Calculated properties

Task: estimate the DFT-r2SCAN result for Ni8RuRh2 in C2/m.
Answer: net magnetization 0.86 Bohr magnetons per atom

Q: What does DFT-r2SCAN give for Ba$_3$Al$_2$Ge$_3$ in Cmcm, no. 63?
A: The occupation n_5p per Ba atom is 5.9, the centroid of the occupied Ba 5p PDOS (E$_F$ = 0) is -14.08 eV, the occupation n_3p per Al atom is 2.2, the centroid of the occupied Al 3p PDOS (E$_F$ = 0) is -3.78 eV, the occupation n_4s per Ge atom is 1.5 and the centroid of the occupied Ge 4s PDOS (E$_F$ = 0) is -8.16 eV.

Q: What does r2SCAN shifted to the HSE06 gap give for K$_3$ErSi$_3$O$_8$(OH)$_2$ in Pnma, no. 62?
A: The a-axis refractive index at 589 nm is 1.60, the n (E ∥ b, λ = 589 nm) is 1.58 and the n (E ∥ c, λ = 589 nm) is 1.59.

Q: What does DFT-r2SCAN give for YPd4 in I4/m?
A: The mean atomic volume is 16.9 Å³/atom.

Q: What does DFT-r2SCAN give for SrAgSn in Imm2, no. 44?
A: The ε$_1$ at 633 nm is 9.3 and the imaginary dielectric function ε$_2$(633 nm) is 23.

Task: estimate the r2SCAN+rVV10 shifted to the HSE06 gap result for TiSiTe$_3$ in R$\bar{3}$, no. 148.
Answer: static index of refraction (electronic only) 3.45, electronic contribution to the dielectric constant 11.9, RI at 589 nm 3.19, long-wavelength birefringence 0.927, birefringence at 589 nm 0.749 and absorption threshold for vertical transitions at α = 1 μm⁻¹ 1.41 eV

Task: estimate the DFT-r2SCAN result for ScZrNi$_4$Ga$_2$ in P$\bar{6}$m2, no. 187.
Answer: formation energy per atom -0.59 eV/atom

Q: What does r2SCAN+rVV10 give for Mn$_4$In$_4$Se$_5$S$_5$ in Cm, no. 8?
A: The centroid of the occupied Se 4p PDOS (E$_{VBM}$ = 0) is -3.49 eV, the occupation n_3p per S atom is 5.0 and the centroid of the occupied S 3p PDOS (E$_{VBM}$ = 0) is -3.26 eV.

Q: What does r2SCAN+U+rVV10 shifted to the HSE06 gap give for CsCuMnCl$_5$ in C2/c, no. 15?
A: The principal refractive index at 589 nm (axis inclined 41° to c) is 1.00, the index of refraction at 22° to the a-axis for a wavelength of 589 nm is 1.52 and the n (E ∥ b, λ = 589 nm) is 1.98.

Task: estimate the r2SCAN shifted to the HSE06 gap result for Gd$_3$BiRu$_4$O$_{14}$ in R$\bar{3}$m, no. 166.
Answer: refractive index at 589 nm (E ⊥ c) 2.40 and n (E ∥ c, λ = 589 nm) 2.60

Task: estimate the DFT-r2SCAN result for CaRh$_4$As$_3$ in P4/mmm, no. 123.
Answer: Ca 3d PDOS at E$_F$ (states/eV/Ca atom) 0.23, Rh 4d PDOS at E$_F$ (states/eV/Rh atom) 0.51, As 4s PDOS at E$_F$ (states/eV/As atom) 0.027 and As 4p PDOS at E$_F$ (states/eV/As atom) 0.23

Task: estimate the DFT-r2SCAN result for LaZr$_2$Pt$_2$ in I4/mmm, no. 139.
Answer: G 38.2 GPa, E-modulus 103 GPa, Poisson's ratio 0.35, D$_{calc}$ 10 g/cm3, K 117 GPa and Ranganathan–Ostoja-Starzewski anisotropy index 0.33

Task: estimate the r2SCAN+U result for Li$_2$Mn$_3$RhO$_8$ in C2/m, no. 12.
Answer: μ_0M_s 0.82 T

Task: estimate the r2SCAN+U result for CoMnP2O7 in P1.
Answer: G 54.0 GPa, E-modulus 143 GPa, Poisson's ratio 0.32, D$_{calc}$ 3.90 g/cm3, K 130 GPa and Ranganathan–Ostoja-Starzewski anisotropy index 0.89

Q: What does DFT-r2SCAN give for BaMgZn2Al in I-4m2?
A: The ε$_1$ at 633 nm is -1.3 and the imaginary dielectric function ε$_2$(633 nm) is 22.

Q: What does r2SCAN+U give for AgZnNi$_2$F$_8$ in C2/m, no. 12?
A: The largest sphere-integrated spin magnetic moment is 1.72 Bohr magnetons.